DFT results

Si: silicon with 1 Ga, 1 N and 2 H added, and 1 Si removed, structure 08e533 by PBEsol → E − E_initial -0.26 eV